Simulation summary

crystal & space group & case & theory & result \\
\hline
Fe$_{4}$Co$_{3}$Ni$_{9}$ & No. 115 & $\mathrm{Pd_{Ni}}$ (site 3 of 5), doped with 11.1% palladium & hybrid DFT (HSE06) & average DOS within approximately ±0.4 eV of the Fermi level 0.223 states/eV per atom; spin polarisation of the electronic states near the Fermi level -22.29 %; total spin magnetic moment of the cell 25.93 μ_B; highest spin magnetic moment among all atomic sites 3.572 μ_B \\
Y$_{2}$HfN$_{3}$ & No. 139 & $\mathrm{La_{Y}}$, substitution level 1/10 & hybrid DFT (HSE06) & average DOS within approximately ±0.4 eV of the Fermi level 0.158 states/eV per atom \\
Ba$_{2}$Ir$_{3}$O$_{9}$ & No. 197 & $\mathrm{La_{Ba}}$, substitution level 1/4 & DFT (r2SCAN) & average DOS within approximately ±0.4 eV of the Fermi level 0.547 states/eV per atom \\
GdNiO$_{3}$ & No. 167 & - & hybrid DFT (HSE06) & average DOS within approximately ±0.4 eV of the Fermi level 0.090 states/eV per atom; spin polarisation of the electronic states near the Fermi level 100 %; highest spin magnetic moment among all atomic sites 6.940 μ_B \\